Computed values

When a Fe_{i} center in tetragonal MgF2 (Δμ_i = 0 for all elements, relative to the elemental phases) is calculated with HSE06 hybrid DFT (remark: a lower state may be missing; a hybrid suits this metal reservoir poorly; not checked against measurements), the defect formation energy at mid-gap is 2.14 eV, the energetically most favorable charge state, Fermi level halfway between VBM and CBM is 2 e, the energy of formation for net charge +3 with the electron chemical potential at the VBM is -9.84 eV, the energy of formation for net charge +2 with the electron chemical potential at the VBM is -7.33 eV and the energy of formation for net charge +1 with the electron chemical potential at the VBM is -1.25 eV. We ran DFT (PBEsol) on the band of the Si-O stretch of O bonded to Hf and Si (mixed with the Hf-O stretch of O bonded to Hf and Si; one mode per cell) at the reacting site before the step Hf-O-H* + GaMe3 → Hf-O-GaMe2* + CH4 (earlier: HfCl4 binds at O-H and loses Cl as HCl, then H2O replaces the grafted group's Cl with OH, releasing HCl (three times)) on α-cristobalite SiO2(101) with a single-silanol density of 4.9 nm⁻² (supercell cross-section 1.6 nm²) (remark: not checked against measurements; rough, from few k-points) and found that its IR intensity per cell summed over both in-plane directions is 33 km/mol. We ran HSE06 on r²SCAN geometries on an O atom (bonded to 1 In, 1 Ga and 2 Zn; 3.27 Å from the defect) at an O vacancy (charge 0; the missing O was bonded to 1 Ga and 2 Zn; nearest metals Zn at 1.6 Å, Ga at 1.6 Å, Zn at 2.1 Å, Zn at 3.3 Å and Ga at 3.3 Å) in a-In–Ga–Zn–O with cation ratio In:Ga:Zn = 1:1:2 (remark: such values missed their lab check; a learned potential made the glass; includes a lasting rearrangement of the glass) and found that its oxygen-17 quadrupolar coupling C_Q is -2.36 MHz. We ran r2SCAN meta-GGA on Rh2Si [Pnma] (Co2Si-type structure, axes b < a < c, in tension along [001], other stresses relaxed) and found that its smallest Christoffel matrix eigenvalue ρv² over all directions at 10% tensile strain is 14.8 GPa. We ran r²SCAN + T-matrix and Boltzmann transport on an Ag_{Si} center in 4H-SiC [P6_3mc, #186] (4H polytype, hexagonal silicon site, q = -1, 2 unpaired spins, without phonon-carrier scattering, orientation-averaged) (remark: this method missed its lab check on dopants that give free carriers; the defect's scattering is probably a little low; leaves out scattering by the defect's spin or reorientation; may not be converged in the phonon mesh; rough, as its electronic state depends on the k-points; the force constants are rough; sensitive to a small gap between the defect's levels) and found that its defect concentration at which κ_latt(300 K) is 10% below its defect-free value is 9.7e+17 cm⁻³ and its defect concentration at which κ_latt(300 K) is 50% below its defect-free value is 2e+19 cm⁻³. When [Ce(O2)(H2O)7]²⁺ in aqueous solution (distorted tricapped trigonal prismatic, singlet, ligand bound by 2 O; ligand, in any protonation state: peroxide) is calculated with B3LYP-D4/C-PCM with no outer waters, the bond distance d(O–H) for the H with the most positive atomic charge is 0.970 Å, the zero-point vibrational energy (ZPVE) is 451.8 kJ mol⁻¹ and the CN of Ce is 9. When the (101) surface plane of BaTiO3 [P4mm, #99] (tetragonal perovskite structure, 17.2 Å slab, relaxed in the 1×1 cell, cut between atomic planes 0.05 Å apart, with O outermost on both sides, on one of the slab's two faces, for the outermost O atom) is calculated with r2SCAN meta-GGA (remark: in r2SCAN the structure is unstable, or nearly so, even before it's strained; may depend on the slab's thickness), the Δz from the ideal bulk site (positive outward, lowest of 2 distinct values) is -0.35 Å, the outward displacement from the bulk site, higher of its 2 distinct values is -0.18 Å, the Δr_∥ from the bulk site, lowest of 2 distinct values is 0.11 Å, the in-plane displacement from the bulk position, larger of its 2 distinct values is 0.30 Å, the Bader charge is -1.15 e and the nearest-neighbor O–Ti distance (smaller of 2 distinct values) is 1.732 Å. When the reaction SiH2I2* → SiHI2* + H* on Si-terminated tetragonal MoSi2(112) precovered with 1.8 C6H6 per nm² (cell cross-section 1.65 nm^2) is calculated with harmonic transition-state theory on RPBE//rev-vdW-DF2 (remark: an adsorbed state may be short-lived), the log10 k_b (s⁻¹ per site, unit coverages) at 300 °C is 2.9. We ran r²SCAN+rVV10 on halite-structure MgO with 2 Li on the Mg sublattice and 2 F on the O sublattice, 16 formula units per cell (lowest arrangement found, stress-free, space group Fmmm, pseudocubic axes a ≤ b ≤ c) (remark: not checked against measurements) and found that its lattice parameter a is 4.178 Å, its b-axis length is 4.183 Å, its c is 4.183 Å and its unit-cell volume per formula unit (V/Z) is 18.28 Å3. When 2H-WSe2 (P63/mmc) with V on 4.17% of the W sites (6.7×10²⁰ cm⁻³) (bulk layered crystal, periodic array of neutral dopants, at the undoped r2SCAN+rVV10 lattice, no spin-orbit coupling) is calculated with r²SCAN on r²SCAN+rVV10 geometries (remark: not checked against measurements), the change in VBM energy due to doping, with the host atom cores as reference is 0.083 eV, the Bloch character retained by the valence band edge is 96 %, the V-projected weight of the valence-band edge is 8.3 %, the E_C(doped) − E_C(undoped) with the host cores aligned is 0.033 eV, the spectral weight P_Km(k) of the conduction band edge state is 99 % and the proportion of the CBM wavefunction residing on V is 2.9 %. We ran PW6B95-D3(BJ)//ωB97X-D3(BJ) on the gas-phase ligand-exchange reaction HfH3I + BH3 → HfH4 + BH2I (remark: not checked against measurements) and found that its ΔH_r(T = 298 K) is 129.4 kJ mol⁻¹. We ran r²SCAN ΔSCF on r²SCAN+rVV10 geometries on a C atom (bonded to 3 H and Si; one of 2 alike) of intact adsorbed SiMe2(NMe2)2 on pristine (0001) facet of β-phase Si3N4 (coverage 0.67 × 10¹⁴ cm⁻²) (remark: not checked against measurements; the surface is metastable, as it has a lower form; at best metastable, as a reacted form is lower) and found that its ΔE_b(C 1s) vs. C bound to 3 H and one Si in gaseous (CH3)2Si[N(CH3)2]2 is 0.74 eV, its C 1s BE shift (initial-state only, vs. C bound to 3 H and Si in (Me2N)2SiMe2 gas) is 1.75 eV and its final-state screening contribution to the C 1s core-level shift vs C bound to 3 H and one Si in gaseous bis(dimethylamino)dimethylsilane is -1.01 eV. When the N_{O}–Al_{Ge} center in rutile GeO2 (charge +1, spin 1/2, about C1 symmetry, nucleus: O with 3 Ge at 1.85 to 1.92 Å, 2.5 Å from the atom with the most spin) is calculated with HSE06 hybrid DFT (remark: this charge is never the stable one), the Fermi contact hyperfine coupling a_iso of ¹⁷O is -5.05 MHz, the A_dip(¹⁷O) (A∥ = A_iso + 2A_dip) is -3.22 MHz, the nuclear quadrupole coupling constant of ¹⁷O is 7.79 MHz, the asymmetry parameter η is 0.08, the atomic spin population (Voronoi partitioning) is 0.015 electrons and the local s-channel spin population (PAW-sphere projection) is 0.001 electrons. When the reaction As-Se + HCl → As-Cl + H-Se of one molecule with one As-Se bond in a-As2Se3 (local geometry of one site picked for low-energy transition and final states: 2.43 Å bond from the attacked As (3 Se ligands) to the leaving Se (bound to 2 As, 88° apart)) is calculated with r²SCAN+rVV10 (remark: a learned potential made the glass; the highest of 2 saddles; a higher saddle may lie on the way), the zero-point energy (ZPE) contribution to the transition state energy, referenced to the isolated molecule and the empty glass is -0.01 eV. We ran all-electron r²SCAN ΔSCF on r²SCAN+rVV10 geometries on an O atom (bonded to N) of gaseous tricarbonyl(nitrosyl)cobalt (Co(CO)3(NO)) (molecule in isolation) and found that its O 1s binding energy shift relative to O bonded to 2 H in gas-phase H2O is 0.30 eV. We ran HSE06-D3(BJ)//r²SCAN+rVV10 on a neutral Ga atom on Si's site in strained H:Si(001)-2×1 (ε_∥ = −3.0%) (slab area 2.22 nm² per cell) (remark: r2SCAN+rVV10 missed its lab check; its electronic state is in doubt) and found that its E_seg from layer 9 to layer 6, negative if favourable is 0.01 eV and its segregation energy from the ninth atomic layer to the top atomic layer, with that site's H gone to the gas as ½ H2 (negative if favourable) is -0.31 eV. When the aqueous half-reaction [CeF4(H2O)4] + e⁻ ⇌ [CeF4(H2O)3]⁻ + H2O is calculated with ωB97M-V/SMD//B3LYP-D4 with 12 explicit outer waters (remark: the method's mean absolute error on like measurements is 0.19 V), the standard electrode potential vs SHE is 0.92 V. When vacancy-mediated diffusion of substitutional W paired with a vacancy on the Ni sublattice along the Σ3 (112)[1-10] symmetric tilt boundary of CsCl-type NiAl is calculated with DFT (PBEsol) (remark: not checked against measurements), the segregation energy referenced to the identical defect in bulk NiAl (negative values favor segregation) is -0.51 eV. We ran r²SCAN+rVV10 on the reaction O-H* + SiH3(NiPr2) → O-SiH3* + HNiPr2 (first ligand exchange) on monoclinic ZrO2(-111), hydroxylated with 2.3 nm⁻² terminal OH, 2.3 nm⁻² bridging OH and 2.3 nm⁻² H2O (periodic surface cell, 1.33 nm²) (remark: this method missed its lab check on barriers; other bonds change too; the path ends above the lowest product, and the step's own rise may be far lower) and found that its overall activation energy, largest rise from any state to a later one, with desorption included is 0.96 eV. We ran binary-encounter-Bethe (BEB) theory on G0W0 levels//ωB97X-D3(BJ) on gaseous Mo(CO)2(PH3) (name: dicarbonyl(phosphine)molybdenum) (remark: not checked against measurements) and found that its total electron-impact ionization cross section at 8 eV is 0.405 Å², its total electron-impact ionization cross section at 10 eV is 1.70 Å², its total electron-impact ionization cross section at 12 eV is 2.90 Å², its total electron-impact ionization cross section at 15 eV is 5.03 Å², its total electron-impact ionization cross section at 20 eV is 9.11 Å² and its total electron-impact ionization cross section at 30 eV is 14.4 Å². When V_O with 2 added H near the a-HfO2/a-Al2O3 interface (0.1 Å from interface 1 on the amorphous Al2O3 side) is calculated with r2SCAN meta-GGA (remark: one site in one model; the passivant doesn't stay bonded at the defect; includes a wider rearrangement of the stack; the same calculation in HSE06 missed its lab check), the +4/+2 CTL referenced to the VBM of amorphous HfO2 is 2.33 eV. When O on N's site next to Y on Al's site in wurtzite AlN [P63mc] (charge 0, spin 1/2, about C1 symmetry, nucleus: Al with 4 N at 1.86 to 1.90 Å, 3.09 Å from the atom with the most spin) is calculated with PBEsol on HSE06 geometries (remark: this charge is never the stable one; the isotropic part lacks core polarization), the a_iso(²⁷Al) is 39.1 MHz and the b(²⁷Al) = (A_∥ − A_iso)/2 is 1.81 MHz. We ran PBEsol ΔSCF on r²SCAN+rVV10 geometries on an F atom (bonded to Si, and to Hf of the surface) of intact adsorbed SiF2 on hydroxylated m-HfO2(-111) with terminal and bridging OH coverages of 2.3 and 2.3 nm⁻² (coverage 0.76 × 10¹⁴ cm⁻²) (remark: its lab check passed, but had no case like this) and found that its F 1s core-level binding energy (CLBE, from the surface's pre-adsorption vacuum level, aligned to one measured peak) is 691.19 eV. When the reaction Ni(tmeda)Cl* + Al(CH3)3Cl* → Ni(tmeda)(CH3)Cl* + Al(CH3)2Cl* on Al-terminated Ni2Al3(10-11) (tmeda: tetramethylethylenediamine) is calculated with RPBE//rev-vdW-DF2, the transition-state energy relative to the separately adsorbed reactants is 1.49 eV. We ran harmonic transition-state theory on rev-vdW-DF2 on the reaction H2* → 2 H* on Si-terminated Mo3Si(110) precovered with 17.7 H per nm² (1.35 nm² cell) (remark: this method missed its lab check on clean surfaces' barriers; an adsorbed state may be short-lived; the layer rearranges into a higher form than its reference, and a lower one may exist; the search may have missed a lower arrangement of the layer) and found that its decadic logarithm of the forward rate coefficient in s⁻¹ at 200 °C is 8.0, its decadic logarithm of the forward rate coefficient in s⁻¹ at 300 °C is 8.8 and its decadic logarithm of the forward rate coefficient in s⁻¹ at 400 °C is 9.5. We ran DD-PBE0 on HSE06 geometries on the H_{i}–Si_{Y} center in cubic Y2O3 (charge +1, spin 1/2, on the Y site with 6 O at a mean 2.28 Å, about C1 symmetry, nucleus: O with 1 Si at 1.66 Å and 3 Y at 2.37 to 2.68 Å, 1.66 Å from the atom with the most spin) (remark: this charge is never the stable one) and found that its Fermi contact hyperfine coupling a_iso of ¹⁷O is -41.7 MHz, its A_dip(¹⁷O) (A∥ = A_iso + 2A_dip) is -8.30 MHz, its nuclear quadrupole coupling constant of ¹⁷O is -3.69 MHz and its atomic spin population (Voronoi partitioning) is 0.051 electrons. When gaseous Cu(nacnac)(PH3) (name: (N,N'-dimethyl-2,4-pentanediiminato)(phosphine)copper) is calculated with G0W0@ωB97X-D3(BJ)//ωB97X-D3(BJ) (remark: not checked against measurements), the ionization energy of occupied level 1, counted from the highest, degenerate levels grouped is 6.5 eV, the ionization energy of occupied level 2, counted from the highest, degenerate levels grouped is 7.1 eV, the ionization energy of occupied level 3, counted from the highest, degenerate levels grouped is 8.0 eV, the ionization energy of occupied level 4, counted from the highest, degenerate levels grouped is 8.4 eV, the ionization energy of occupied level 5, counted from the highest, degenerate levels grouped is 8.5 eV and the ionization energy of occupied level 6, counted from the highest, degenerate levels grouped is 8.8 eV. We ran r2SCAN meta-GGA on a Ga atom (neighbours O at 1.81, 1.82, 1.82 and 1.90 Å; nearest metal Ga at 2.67 Å; 2.28 Å from the defect) at interstitial H (charge +1; as a hydroxyl; nearest metals Ga at 2.3 Å, In at 2.6 Å, Ga at 2.7 Å, In at 2.9 Å and In at 2.9 Å) in amorphous In-Ga oxide (In:Ga = 1:5) (remark: not checked against measurements; a learned potential made the glass; without the cell's charged background, about 0.2 eV higher per unit of positive charge; with the core hole its sign may differ) and found that its initial-state Ga 1s core-level binding energy shift relative to the Ga average in the defect-free film is 0.28 eV and its Ga 1s BE shift (initial state only, same atom, defective minus pristine) is 0.52 eV. We ran HSE06+rVV10 on r²SCAN+rVV10 geometries on one Pb atom on free-standing monolayer 1T-HfS2 with two S vacancies, one in each face and as close as they can be (remark: not checked against measurements; assumes that the spin changes freely) and found that its out-of-plane migration barrier through the layer from the landing site is 0.91 eV. We ran DD-PBE0 on HSE06 geometries on N on As's site next to Sn on Ga's site in zinc-blende GaAs [F-43m] (charge 0, spin 1/2, about C3v symmetry, nucleus: N with 3 Ga at 2.03 Å and 1 Sn at 2.37 Å, part of the defect and with the most spin) (remark: a mean over unlike nuclei or directions) and found that its a_iso(¹⁴N) is 109 MHz, its dipolar hyperfine coupling T of ¹⁴N (A∥ = A_iso + 2T) is 7.11 MHz, its ¹⁴N NQCC is -0.36 MHz and its atomic spin population (Voronoi partitioning) is 0.184 electrons. We ran r²SCAN on r²SCAN+rVV10 geometries on a free-standing (001) slab of antipolar orthorhombic (Pbca) Hf0.5Zr0.5O2 with 6 cation layers (indexed on a 10.0 × 5.2 × 5.1 Å cell, Hf and Zr in alternate planes, bare, doped with 2 N for O and 1 O vacancy per 53 Å² cell, dopants in the outermost cation layer) (remark: not checked against measurements; includes a lasting rearrangement of the host) and found that its reaction energy for N doping by NH3 with H2O given off is 2.532 eV per N and its doping-induced shift of the dopant-side vacuum level relative to the far-side vacuum level is 0.29 eV. We ran DD-PBE0 on HSE06 geometries on the V_{Al}–Ca_{Al} center in α-Al2O3 [R-3c, #167] (charge -3, spin 1/2, about C1 symmetry, nucleus: Al with 6 O at 1.83 to 1.98 Å, 1.83 Å from the atom with the most spin) and found that its e²qQ/h of ²⁷Al is -4.69 MHz and its atomic spin population (Voronoi partitioning) is -0.008 electrons.